* electron attachment to an isolated YCl2(SH) molecule with dissociation into neutral YCl2 and the SH⁻ anion: r2SCAN-D4//ωB97X-D3(BJ) (remark: not checked against measurements) thermochemical threshold at 0 K 1.79 eV
* reaction IrO2F2(g) + e⁻ → IrO2F⁺(g) + F⁻(g) + e⁻: CCSD(T)//ωB97X-D3(BJ) (remark: not checked against measurements; some of this molecule's thresholds have a large triples correction; spin-contaminated) thermochemical threshold at 0 K 9.53 eV
* gas-phase dissociative ionization e⁻ + BMe2(OH) → BMe2⁺ + OH + 2 e⁻: r2SCAN-D4//ωB97X-D3(BJ) (remark: not checked against measurements) thermochemical threshold at 0 K 12.22 eV
* gas-phase electron-impact dissociative ionization InCl2(OCH2CF3) + e⁻ → Cl⁺ + InCl(OCH2CF3) + 2e⁻: PBE0-D3(BJ)//ωB97X-D3(BJ) (remark: not checked against measurements) thermochemical threshold at 0 K 16.64 eV